Computed values

aqueous cleavage of the Si-Si bond of Si(BH3⁻)(SiH3)(OH)-SiH3 (a cluster model of silicon with boron) by HF, 3 extra explicit H2O, [etchant] = 1 M, direct route, no adduct; PBE0-D3(BJ)/SMD//B3LYP-D4 (remark: this method missed its lab check); Gibbs energy of the reactant complex relative to the separated reactants (25 °C) 13.4 kJ/mol; Gibbs energy of the first transition state relative to the separated reactants (Si-F forms, Si-Si breaks and 2 H transfers, 25 °C) 103.1 kJ/mol; Gibbs energy of the intermediate relative to the separated reactants (with the bond broken and a new group on the center, 25 °C) 67.3 kJ/mol; Gibbs energy of the product complex relative to the separated reactants (25 °C) -71.2 kJ/mol
splitting of Si(OSiH<sub>3</sub>)<sub>3</sub>–CH<sub>3</sub> (a cluster mimicking low-k organosilica) at the Si–C bond by NH<sub>2</sub>O⁻ under aqueous conditions, explicit solvation by 3 further H2O, 1 mol dm⁻³ etchant, by an associative mechanism; LC-ωPBE-D3(BJ)/SMD//B3LYP-D4 (remark: this method missed its lab check); Gibbs energy of the reactant complex relative to the separated reactants (25 °C) 36.8 kJ/mol; Gibbs energy of the first transition state relative to the separated reactants (Si-O forms, 25 °C) 65.9 kJ/mol; Gibbs energy of the first intermediate relative to the separated reactants (adduct, 25 °C) 31.8 kJ/mol; Gibbs energy of the second transition state relative to the separated reactants (Si-O forms, 25 °C) 74.4 kJ/mol; Gibbs energy of the second intermediate relative to the separated reactants (adduct, 25 °C) 63.3 kJ/mol; Gibbs energy of the third transition state relative to the separated reactants (Si-C breaks and H transfer, 25 °C) 130.0 kJ/mol
HF<sub>2</sub>⁻-mediated Si–O bond scission in the SiO<sub>2</sub> model cluster Si(OH)<sub>3</sub>-OSi(OH)<sub>3</sub> in water, explicit solvation by 2 further H2O, 1 mol dm⁻³ etchant, by an associative mechanism; PBE0-D3(BJ)/SMD//B3LYP-D4 (remark: this method missed its lab check); Gibbs energy of the reactant complex relative to the separated reactants (25 °C) -15.1 kJ/mol; Gibbs energy of the first transition state relative to the separated reactants (Si-F forms, 25 °C) 35.4 kJ/mol; Gibbs energy of the intermediate relative to the separated reactants (adduct, 25 °C) 17.5 kJ/mol; Gibbs energy of the second transition state relative to the separated reactants (Si-O breaks and H transfer, 25 °C) 28.3 kJ/mol; Gibbs energy of the product complex relative to the separated reactants (25 °C) -7.4 kJ/mol
the aqueous cleavage of the Si-O bond of Si(CH3)2-O in the ring Si(CH3)2O(SiH2O)2 (a cluster model of a low-k organosilicate) by acid hydrolysis with H3O⁺, 3 further explicit waters, etchant at 1 mol/L, direct path with no adduct; ωB97M-V/C-PCM//B3LYP-D4 (remark: this method missed its lab check; probably too high, as the hydronium must stay beside the bond); Gibbs energy of the reactant complex relative to the separated reactants (25 °C) 42.2 kJ/mol; Gibbs energy of the transition state relative to the separated reactants (Si-O forms, Si-O breaks and 2 H transfers, 25 °C) 101.0 kJ/mol; Gibbs energy of the product complex relative to the separated reactants (25 °C) 47.4 kJ/mol
cleavage of the Si-N bond in Si(NH<sub>2</sub>)<sub>2</sub>(OH)-NHSiH<sub>3</sub> (a Si3N4 model cluster) by aqueous F⁻, explicit solvation by 3 further H2O, 1 mol dm⁻³ etchant, by an associative mechanism; ωB97M-V/C-PCM//B3LYP-D4 (remark: this method missed its lab check); Gibbs energy of the reactant complex relative to the separated reactants (25 °C) 28.7 kJ/mol; Gibbs energy of the first transition state relative to the separated reactants (Si-F forms, 25 °C) 53.3 kJ/mol; Gibbs energy of the first intermediate relative to the separated reactants (adduct, 25 °C) 33.9 kJ/mol; Gibbs energy of the second transition state relative to the separated reactants (H transfer, 25 °C) 74.9 kJ/mol; Gibbs energy of the second intermediate relative to the separated reactants (adduct, 25 °C) 69.0 kJ/mol; Gibbs energy of the third transition state relative to the separated reactants (Si-N breaks and H transfer, 25 °C) 70.3 kJ/mol
aqueous cleavage of the Ge-O bond of Ge(GeH3)3-OH (a cluster model of germanium) by F⁻, explicit solvation by 3 further H2O, 1 mol dm⁻³ etchant, by an associative mechanism; PBE0-D3(BJ)/SMD//B3LYP-D4 (remark: this method missed its lab check); Gibbs energy of the reactant complex relative to the separated reactants (25 °C) 25.1 kJ/mol; Gibbs energy of the intermediate relative to the separated reactants (adduct, 25 °C) 51.8 kJ/mol; Gibbs energy of the second transition state relative to the separated reactants (Ge-O breaks and H transfer, 25 °C) 75.8 kJ/mol; Gibbs energy of the product complex relative to the separated reactants (25 °C) 62.3 kJ/mol
wet-etch step in which NH<sub>3</sub> in water breaks the W-O bond of the WO<sub>3</sub> cluster model WO<sub>2</sub>(OH)-OWO<sub>2</sub>OH, 3 additional explicit water molecules, 1 M etchant, pathway in which the metal first binds the incoming group; r2SCAN-D4/SMD//B3LYP-D4 (remark: this method missed its lab check; includes the metal's uptake of water; the metal may hold too few waters; forms with a further bridge, which can be much lower, were left out); Gibbs energy of the reactant complex relative to the separated reactants (25 °C) -71.7 kJ/mol; Gibbs energy of the first transition state relative to the separated reactants (W-N forms and H transfer, 25 °C) 5.3 kJ/mol; Gibbs energy of the intermediate relative to the separated reactants (with the bond whole and a new group other than water on the metal, 25 °C) -56.5 kJ/mol; Gibbs energy of the second transition state relative to the separated reactants (W-O breaks, 25 °C) -10.0 kJ/mol; Gibbs energy of the product complex relative to the separated reactants (25 °C) -37.8 kJ/mol
Si-H oxidation in Si(GeH<sub>3</sub>)<sub>3</sub>-H (SiGe model cluster) by CH3COOOH(aq), oxidation by a one-step mechanism, 1 mol dm⁻³ etchant, 3 explicit water molecules added; PBE0-D3(BJ)/SMD//B3LYP-D4 (remark: this method missed its lab check); Gibbs energy of the reactant complex relative to the separated reactants (25 °C) 17.4 kJ/mol; Gibbs energy of the transition state relative to the separated reactants (Si-O forms, H-O forms, Si-H breaks, O-O breaks and H transfer, 25 °C) 107.7 kJ/mol; Gibbs energy of the product complex relative to the separated reactants (25 °C) -381.4 kJ/mol
aqueous cleavage of the Si-N bond of Si(OH)3-NHSiH3 (a cluster model of silicon nitride) by acetic acid, explicit solvation by 3 further H2O, 1 mol dm⁻³ etchant, by an associative mechanism; ωB97M-V/C-PCM//B3LYP-D4 (remark: this method missed its lab check); Gibbs energy of the reactant complex relative to the separated reactants (25 °C) 16.6 kJ/mol; Gibbs energy of the first transition state relative to the separated reactants (Si-O forms, 25 °C) 55.4 kJ/mol; Gibbs energy of the intermediate relative to the separated reactants (adduct, 25 °C) 25.1 kJ/mol; Gibbs energy of the second transition state relative to the separated reactants (Si-N breaks, 25 °C) 38.2 kJ/mol; Gibbs energy of the product complex relative to the separated reactants (25 °C) 2.9 kJ/mol
aqueous reaction Si(NHSiH<sub>3</sub>)<sub>2</sub>(OH)-NHSiH<sub>3</sub> + NH<sub>2</sub>O⁻ (Si–N scission, SiN_x cluster model), explicit solvation by 3 further H2O, 1 mol dm⁻³ etchant, by an associative mechanism; ωB97M-V/SMD//B3LYP-D4 (remark: this method missed its lab check); Gibbs energy of the reactant complex relative to the separated reactants (25 °C) -15.6 kJ/mol; Gibbs energy of the first transition state relative to the separated reactants (Si-O forms, 25 °C) 27.2 kJ/mol; Gibbs energy of the first intermediate relative to the separated reactants (adduct, 25 °C) 11.0 kJ/mol; Gibbs energy of the second transition state relative to the separated reactants (H transfer, 25 °C) 30.8 kJ/mol; Gibbs energy of the second intermediate relative to the separated reactants (adduct, 25 °C) 29.2 kJ/mol; Gibbs energy of the third transition state relative to the separated reactants (Si-N breaks, 25 °C) 33.3 kJ/mol
the aqueous oxidation of the Si-Ge bond of SiF3-GeH3 (a cluster model of SiGe) by H2O2, 3 further explicit waters, etchant at 1 mol/L, multistep oxidation; PBE0-D3(BJ)/SMD//B3LYP-D4 (remark: this method missed its lab check); Gibbs energy of the reactant complex relative to the separated reactants (25 °C) 31.4 kJ/mol; Gibbs energy of the first transition state relative to the separated reactants (Si-O forms and H transfer, 25 °C) 35.4 kJ/mol; Gibbs energy of the intermediate relative to the separated reactants (adduct, 25 °C) 31.1 kJ/mol; Gibbs energy of the second transition state relative to the separated reactants (Ge-O forms, Si-Ge breaks, O-O breaks and H transfer, 25 °C) 46.5 kJ/mol; Gibbs energy of the product complex relative to the separated reactants (25 °C) -434.3 kJ/mol
aqueous cleavage of the Si-Si bond of Si(OSiH3)(SiH3)(OH)-SiH3 (a cluster model of silicon with oxygen) by HF, explicit solvation by 3 further H2O, 1 mol dm⁻³ etchant, by an associative mechanism; LC-ωPBE-D3(BJ)/SMD//B3LYP-D4 (remark: this method missed its lab check); Gibbs energy of the reactant complex relative to the separated reactants (25 °C) 18.6 kJ/mol; Gibbs energy of the intermediate relative to the separated reactants (adduct, 25 °C) 53.0 kJ/mol; Gibbs energy of the second transition state relative to the separated reactants (Si-Si breaks and 3 H transfers, 25 °C) 90.5 kJ/mol; Gibbs energy of the product complex relative to the separated reactants (25 °C) -102.4 kJ/mol
wet-etch step in which aqueous HF cleaves the Ge-H bond of SiGe (modeled as the cluster Ge(SiH<sub>3</sub>)<sub>3</sub>-H), 3 extra explicit H2O, [etchant] = 1 M, direct route, no adduct; DLPNO-CCSD(T)/CBS//B3LYP-D4 plus ωB97M-V/SMD solvation (remark: this method missed its lab check); Gibbs energy of the reactant complex relative to the separated reactants (25 °C) 35.2 kJ/mol; Gibbs energy of the transition state relative to the separated reactants (Ge-F forms, Ge-H breaks and H transfer, 25 °C) 168.4 kJ/mol; Gibbs energy of the product complex relative to the separated reactants (25 °C) 37.1 kJ/mol
Si-N bond-breaking reaction in wet etching of silicon nitride by aqueous HF plus H<sub>3</sub>O⁺ (cluster model Si(OH)<sub>3</sub>-NHSiH<sub>3</sub>), associative mechanism, 3 additional explicit waters, preformed etchant complex at 1 mol/L; LC-ωPBE-D3(BJ)/SMD//B3LYP-D4 (remark: this method missed its lab check); Gibbs energy of the reactant complex relative to the separated reactants (25 °C) 14.7 kJ/mol; Gibbs energy of the first transition state relative to the separated reactants (Si-F forms and H transfer, 25 °C) 32.5 kJ/mol; Gibbs energy of the intermediate relative to the separated reactants (adduct, 25 °C) -14.9 kJ/mol; Gibbs energy of the second transition state relative to the separated reactants (Si-N breaks, 25 °C) 2.4 kJ/mol; Gibbs energy of the product complex relative to the separated reactants (25 °C) -56.1 kJ/mol
OH⁻-induced Si–O scission of Si(NHSiH<sub>3</sub>)(OSiH<sub>3</sub>)(OH)-OSiH<sub>3</sub> (SiON cluster model) in water, explicit solvation by 3 further H2O, 1 mol dm⁻³ etchant, by an associative mechanism; ωB97M-V/SMD//B3LYP-D4 (remark: this method missed its lab check); Gibbs energy of the reactant complex relative to the separated reactants (25 °C) -10.0 kJ/mol; Gibbs energy of the first transition state relative to the separated reactants (Si-O forms and H transfer, 25 °C) 35.3 kJ/mol; Gibbs energy of the intermediate relative to the separated reactants (adduct, 25 °C) -2.3 kJ/mol; Gibbs energy of the second transition state relative to the separated reactants (Si-O breaks, 25 °C) 24.3 kJ/mol; Gibbs energy of the product complex relative to the separated reactants (25 °C) -8.3 kJ/mol
aqueous cleavage of the Sn-O bond of Sn(OH)3-OSi(OH)3 (a cluster model of a silicate of Sn) by acid hydrolysis with H3O⁺, reactants plus 3 explicit H2O, etchant conc. 1 M, hydrolysis route; PBE0-D3(BJ)/SMD//B3LYP-D4 (remark: this method missed its lab check; includes the metal's uptake of water; the metal may hold too few waters; forms with a further bridge, which can be much lower, were left out); Gibbs energy of the reactant complex relative to the separated reactants (25 °C) -32.3 kJ/mol; Gibbs energy of the transition state relative to the separated reactants (Sn-O breaks, 25 °C) 7.3 kJ/mol; Gibbs energy of the product complex relative to the separated reactants (25 °C) -10.2 kJ/mol
Sn-O hydrolysis step in acidic wet etching of SnO<sub>2</sub> (modeled by the Sn(OH)<sub>3</sub>-OSn(OH)<sub>3</sub> cluster) with aqueous H<sub>3</sub>O⁺, no further explicit waters, etchant at 1 mol/L, hydrolysis; LC-ωPBE-D3(BJ)/SMD//B3LYP-D4 (remark: this method missed its lab check; includes the metal's uptake of water; the metal may hold too few waters; with so few waters the separated reactants lie too high, so the etchant seems too reactive; forms with a further bridge, which can be much lower, were left out); Gibbs energy of the reactant complex relative to the separated reactants (25 °C) -61.4 kJ/mol; Gibbs energy of the transition state relative to the separated reactants (Sn-O breaks and H transfer, 25 °C) -10.4 kJ/mol; Gibbs energy of the product complex relative to the separated reactants (25 °C) -17.7 kJ/mol
the aqueous cleavage of the In-N bond of In(OH)2(H2O)-NH2 (a cluster model of InN) by OH⁻, 3 further explicit waters, etchant at 1 mol/L, hydrolysis; r2SCAN-D4/SMD//B3LYP-D4 (remark: this method missed its lab check; includes the metal's uptake of water; the metal may hold too few waters); Gibbs energy of the reactant complex relative to the separated reactants (25 °C) -30.3 kJ/mol; Gibbs energy of the transition state relative to the separated reactants (In-N breaks, 25 °C) 0.7 kJ/mol; Gibbs energy of the product complex relative to the separated reactants (25 °C) -3.4 kJ/mol
aqueous-phase Si–C scission by HF<sub>2</sub>⁻ in the SiF<sub>3</sub>-CH<sub>2</sub>SiH<sub>3</sub> cluster model of SiC or SiCO, explicit solvation by 3 further H2O, 1 mol dm⁻³ etchant, by an associative mechanism; DLPNO-CCSD(T)/CBS//B3LYP-D4 plus ωB97M-V/SMD solvation (remark: this method missed its lab check); Gibbs energy of the reactant complex relative to the separated reactants (25 °C) 29.7 kJ/mol; Gibbs energy of the first transition state relative to the separated reactants (Si-F forms, 25 °C) 34.5 kJ/mol; Gibbs energy of the first intermediate relative to the separated reactants (adduct, 25 °C) 5.4 kJ/mol; Gibbs energy of the second transition state relative to the separated reactants (Si-F forms and H transfer, 25 °C) 36.8 kJ/mol; Gibbs energy of the second intermediate relative to the separated reactants (adduct, 25 °C) 32.0 kJ/mol; Gibbs energy of the third transition state relative to the separated reactants (Si-C breaks and 3 H transfers, 25 °C) 119.0 kJ/mol
aqueous cleavage of the Si-O bond of Si(C2H5)(OH)2-OSiH3 (a cluster model of a low-k film or a silane's monolayer) by water (helped by H3PO4), explicit solvation by 3 further H2O, 1 mol dm⁻³ etchant, by an associative mechanism; ωB97M-V/C-PCM//B3LYP-D4 (remark: this method missed its lab check); Gibbs energy of the reactant complex relative to the separated reactants (25 °C) 18.2 kJ/mol; Gibbs energy of the first transition state relative to the separated reactants (Si-O forms, 25 °C) 77.6 kJ/mol; Gibbs energy of the intermediate relative to the separated reactants (adduct, 25 °C) 75.9 kJ/mol; Gibbs energy of the second transition state relative to the separated reactants (Si-O breaks and 2 H transfers, 25 °C) 108.5 kJ/mol; Gibbs energy of the product complex relative to the separated reactants (25 °C) 54.2 kJ/mol
aqueous-phase Si–C scission by OH⁻ in the Si(OH)F<sub>2</sub>-CH<sub>2</sub>SiH<sub>3</sub> cluster model of SiC or SiCO, explicit solvation by 3 further H2O, 1 mol dm⁻³ etchant, by an associative mechanism; PBE0-D3(BJ)/SMD//B3LYP-D4 (remark: this method missed its lab check); Gibbs energy of the reactant complex relative to the separated reactants (25 °C) -28.0 kJ/mol; Gibbs energy of the first transition state relative to the separated reactants (Si-O forms and 2 H transfers, 25 °C) 31.0 kJ/mol; Gibbs energy of the intermediate relative to the separated reactants (adduct, 25 °C) -29.4 kJ/mol; Gibbs energy of the second transition state relative to the separated reactants (Si-C breaks and H transfer, 25 °C) 91.2 kJ/mol; Gibbs energy of the product complex relative to the separated reactants (25 °C) -106.4 kJ/mol
wet-etch step in which HF in water breaks the Si-Ge bond of the SiGe cluster model SiH<sub>2</sub>(OH)-GeH<sub>3</sub>, explicit solvation by 3 further H2O, 1 mol dm⁻³ etchant, by an associative mechanism; ωB97M-V/SMD//B3LYP-D4 (remark: this method missed its lab check); Gibbs energy of the reactant complex relative to the separated reactants (25 °C) 21.1 kJ/mol; Gibbs energy of the first intermediate relative to the separated reactants (adduct, 25 °C) 55.0 kJ/mol; Gibbs energy of the second transition state relative to the separated reactants (Si-Ge breaks, 25 °C) 59.9 kJ/mol; Gibbs energy of the second intermediate relative to the separated reactants (with the bond broken and a new group on the center, 25 °C) 49.5 kJ/mol; Gibbs energy of the product complex relative to the separated reactants (25 °C) -88.9 kJ/mol
breaking of the In-O bond in a cluster model of In<sub>2</sub>O<sub>3</sub>, In(OH)F(H<sub>2</sub>O)-OIn(OH)<sub>2</sub>(H<sub>2</sub>O), on reaction with F⁻ in the aqueous phase, 3 additional explicit water molecules, 1 M etchant, pathway in which the metal first binds the incoming group; ωB97M-V/SMD//B3LYP-D4 (remark: this method missed its lab check; includes the metal's uptake of water; the metal may hold too few waters; forms with a further bridge, which can be much lower, were left out); Gibbs energy of the reactant complex relative to the separated reactants (25 °C) -40.0 kJ/mol; Gibbs energy of the first transition state relative to the separated reactants (In-F forms, 25 °C) -15.9 kJ/mol; Gibbs energy of the intermediate relative to the separated reactants (with the bond whole and a new group other than water on the metal, 25 °C) -53.9 kJ/mol; Gibbs energy of the product complex relative to the separated reactants (25 °C) -15.5 kJ/mol
the aqueous oxidation of the Ge-H bond of Ge(SiH3)(OH)2-H (a cluster model of SiGe) by H2O2, 3 further explicit waters, etchant at 1 mol/L, one-step oxidation; PBE0-D3(BJ)/SMD//B3LYP-D4 (remark: this method missed its lab check); Gibbs energy of the reactant complex relative to the separated reactants (25 °C) 14.0 kJ/mol; Gibbs energy of the transition state relative to the separated reactants (Ge-O forms, H-O forms, Ge-H breaks, O-O breaks and 4 H transfers, 25 °C) 124.4 kJ/mol; Gibbs energy of the product complex relative to the separated reactants (25 °C) -364.9 kJ/mol